Computed values

| Compound | System | Theory | Remark | Result |
|---|---|---|---|---|
| aqueous reaction HF + C6H8O3Si (SMILES O[Si](O)(O)c1ccccc1) → SiF(OH)3 + C6H6 (SMILES c1ccccc1) | non-ionized species at 1 mol·L⁻¹ in pure water, solvent not modeled explicitly | ωB97M-V/SMD//B3LYP-D4 | checked against only a few measurements; the continuum hydrates HF too weakly | ΔrG(25 °C) -144.7 kJ/mol; reaction energy (electronic, no ZPE or thermal corrections) -137.4 kJ/mol |
| the aqueous reaction S(O)2(OH)(OOH) + Si(GeH3)4 → H2SO4 + Si(GeH3)3(OGeH3) | undissociated molecules at 1 mol/L in pure water, no explicit solvent | ωB97M-V/SMD//B3LYP-D4 | checked against only a few measurements | ΔrG(25 °C) -421.4 kJ/mol; reaction energy (electronic, no ZPE or thermal corrections) -422.5 kJ/mol |
| the aqueous reaction SiHF(SiH3)2 + NH2OH → SiHF(ONH2)(SiH3) + SiH4 | undissociated molecules at 1 mol/L in pure water, no explicit solvent | ωB97M-V/SMD//B3LYP-D4 | checked against only a few measurements | ΔrG(25 °C) -101.9 kJ/mol; reaction energy (electronic, no ZPE or thermal corrections) -100.1 kJ/mol |
| the aqueous reaction HF + SiF3(OHf(OH)3) → SiF4 + Hf(OH)4 | undissociated molecules at 1 mol/L in pure water, no explicit solvent | r²SCAN-D4/SMD//B3LYP-D4 | checked against only a few measurements; the continuum hydrates HF too weakly | ΔrG(25 °C) 11.5 kJ/mol |
| reaction Si(OH)2(CH3)(OSiH3) + NH2OH → CH4 + Si(OH)2(ONH2)(OSiH3) in aqueous solution | non-ionized species at 1 mol·L⁻¹ in pure water, solvent not modeled explicitly | ωB97M-V/SMD//B3LYP-D4 | checked against only a few measurements | ΔrG(25 °C) -86.0 kJ/mol; reaction energy (electronic, no ZPE or thermal corrections) -88.4 kJ/mol |
| reaction H2O2 + SiH2(OH)(SiH3) → H2O + SiH(OH)2(SiH3) in aqueous solution | non-ionized species at 1 mol·L⁻¹ in pure water, solvent not modeled explicitly | PBE0-D3(BJ)/SMD//B3LYP-D4 | checked against only a few measurements | ΔrG(25 °C) -428.8 kJ/mol |
| reaction CH3COOH + Si(OH)3(OSiF3) → SiF3(OC(O)(CH3)) + Si(OH)4 in aqueous solution | non-ionized species at 1 mol·L⁻¹ in pure water, solvent not modeled explicitly | ωB97M-V/SMD//B3LYP-D4 | checked against only a few measurements | ΔrG(25 °C) 39.1 kJ/mol; reaction energy (electronic, no ZPE or thermal corrections) 41.7 kJ/mol |
| reaction Br2 + Cd(OH)(SeH)(H2O)2 → CdBr(OH)(H2O)2 + SeHBr in aqueous solution | non-ionized species at 1 mol·L⁻¹ in pure water, solvent not modeled explicitly | ωB97M-V/SMD//B3LYP-D4 | checked against only a few measurements | ΔrG(25 °C) -114.0 kJ/mol; reaction energy (electronic, no ZPE or thermal corrections) -113.8 kJ/mol |
| the aqueous reaction NH2OH + SiH(GeH3)3 → SiH(GeH3)2(ONH2) + GeH4 | undissociated molecules at 1 mol/L in pure water, no explicit solvent | DLPNO-CCSD(T)/CBS//B3LYP-D4 plus ωB97M-V/SMD solvation | checked against only a few measurements | ΔrG(25 °C) -38.1 kJ/mol |
| the aqueous reaction NH2OH + GeH(GeH3)3 → GeH(GeH3)2(ONH2) + GeH4 | undissociated molecules at 1 mol/L in pure water, no explicit solvent | LC-ωPBE-D3(BJ)/SMD//B3LYP-D4 | checked against only a few measurements | ΔrG(25 °C) 24.4 kJ/mol |
| aqueous reaction H2O2 + H16Ge10O2 (SMILES [OH][Ge]1([OH])[GeH]2[GeH2][GeH]3[GeH2][GeH]([GeH2]2)[GeH2][GeH]1[GeH2]3) → H2O + H16Ge10O3 (SMILES [OH][Ge]1([OH])[O][GeH]2[GeH2][GeH]3[GeH2][GeH]([GeH2]2)[GeH2][GeH]1[GeH2]3) | non-ionized species at 1 mol·L⁻¹ in pure water, solvent not modeled explicitly | ωB97M-V/SMD//B3LYP-D4 | checked against only a few measurements | ΔrG(25 °C) -360.9 kJ/mol; reaction energy (electronic, no ZPE or thermal corrections) -377.6 kJ/mol |